Simulation summary

When the FeNi₄ (151) surface (space group Cmmm) is calculated with RPBE, the hydrogen adsorption energy calculated with the RPBE functional is -0.43 eV, the ΔE_ads(OH) at the RPBE level is -0.14 eV and the DFT-RPBE adsorption energy of atomic hydrogen minus that of OH is -0.30 eV.

We ran RPBE on the Pt₂Al₃ (01-11) surface (space group P-3m1) and found that its hydrogen adsorption energy calculated with the RPBE functional is 0.131 eV, its ΔE_ads(CO) at the RPBE level is -0.65 eV and its DFT-RPBE adsorption energy of atomic hydrogen minus that of CO is 0.78 eV.

We ran RPBE on the Ce₂Zn (107) surface (space group I4/mmm) (slab: large) and found that its hydrogen adsorption energy calculated with the RPBE functional is -0.47 eV.

We ran RPBE on the (31-1) surface of Nb2NiSi2 (space group C2/m) and found that its hydrogen adsorption energy calculated with the RPBE functional is -1.14 eV.

When the (10-10) surface of 4H-BaRuO3 (space group P63/mmc) is calculated with RPBE, the hydrogen adsorption energy calculated with the RPBE functional is -0.60 eV, the ΔE_ads(CH₃) at the RPBE level is 0.44 eV and the DFT-RPBE adsorption energy of atomic hydrogen minus that of CH₃ is -1.04 eV.

When the WNiP (11-21) surface (space group P-62m) is calculated with RPBE, the hydrogen adsorption energy calculated with the RPBE functional is -0.71 eV.

We ran RPBE on the (11-20) surface of BaPt (space group P63/mmc) (slab: large) and found that its hydrogen adsorption energy calculated with the RPBE functional is -0.413 eV, its ΔE_ads(CO) at the RPBE level is -1.67 eV and its DFT-RPBE adsorption energy of atomic hydrogen minus that of CO is 1.25 eV.

We ran RPBE on the ZrTa₃N₆ (30-1) surface (space group P2₁/m) and found that its hydrogen adsorption energy calculated with the RPBE functional is -0.17 eV.

We ran RPBE on the (110) surface of PdPb2 (space group I4/mcm) and found that its hydrogen adsorption energy calculated with the RPBE functional is 0.07 eV, its ΔE_ads(CO) at the RPBE level is -0.49 eV and its DFT-RPBE adsorption energy of atomic hydrogen minus that of CO is 0.56 eV.

When the Li₃Ga₂ (0001) surface (space group R-3m) is calculated with RPBE, the hydrogen adsorption energy calculated with the RPBE functional is -0.66 eV.

When the Ta₂BS (0001) surface (space group P6₃/mmc) is calculated with RPBE, the hydrogen adsorption energy calculated with the RPBE functional is -0.90 eV, the nitrogen adsorption energy calculated with the RPBE functional is -1.23 eV and the hydrogen adsorption energy minus nitrogen adsorption energy calculated with the RPBE functional is 0.33 eV.

We ran RPBE on the BaTaO₃ (100) surface (space group Pm-3m) and found that its hydrogen adsorption energy calculated with the RPBE functional is -1.42 eV.

We ran RPBE on the La₃Te₂S (10-12) surface (space group P-3m1) and found that its hydrogen adsorption energy calculated with the RPBE functional is -0.18 eV, its ΔE_ads(OH) at the RPBE level is -1.43 eV and its DFT-RPBE adsorption energy of atomic hydrogen minus that of OH is 1.26 eV.

We ran RPBE on Sc3Bi2Te (space group C2/m) and found that its hydrogen adsorption energy calculated with the RPBE functional is 0.31 eV, its ΔE_ads(OH) at the RPBE level is -1.15 eV and its DFT-RPBE adsorption energy of atomic hydrogen minus that of OH is 1.46 eV.

When the famatinite-type In₀.₇₅Ga₀.₂₅As (102) surface is calculated with RPBE (remark: relaxed again to a volume 9% larger than its try's), the hydrogen adsorption energy calculated with the RPBE functional is 0.61 eV.

We ran RPBE on the TiTaN (01-11) surface (space group P3m1) and found that its hydrogen adsorption energy calculated with the RPBE functional is -1.11 eV, its ΔE_ads(OH) at the RPBE level is -1.778 eV and its DFT-RPBE adsorption energy of atomic hydrogen minus that of OH is 0.67 eV.